First-principles data

diffusion Monte Carlo on cohesion (with LDA's fixed nodes) gives BaTe2 (space group I4/mcm) a diffusion Monte Carlo cohesive energy of 3.70 eV per atom.